Computed values

CsHg3Cd3GeAs3Se12 [R3] by r2SCAN+rVV10 => enthalpy of formation -0.4 eV/atom
thortveitite-type scandium pyrogermanate by r2SCAN meta-GGA => enthalpy of formation -2.8 eV/atom
NaFe2Rh3O8 [P4332] by r2SCAN+U => enthalpy of formation -1.3 eV/atom
LiLaCu2O4 [I4/mmm] by r2SCAN+U => enthalpy of formation -1.9 eV/atom
CaCo3Ti4O12 [R3] by r2SCAN+U => enthalpy of formation -2.7 eV/atom
Co4SiO8 [F-43m] by r2SCAN+U => enthalpy of formation -1.5 eV/atom
GaAlO3 [Pna21] by r2SCAN meta-GGA => enthalpy of formation -2.7 eV/atom
Ti3O4 [Pnma] by r2SCAN meta-GGA => enthalpy of formation -3.1 eV/atom